| compound | case | method | remark | shortest bond length between an H atom of the adsorbate and an F atom of the surface [angstrom] |
|---|---|---|---|---|
| atomic H adsorbed on fluorinated monoclinic ZrO2(-111), with 18.0 F per nm² | 0.75 adsorbates per nm² | r2SCAN+rVV10 | the surface is metastable, as it has a lower form; a bond of the surface opens | 1.01 |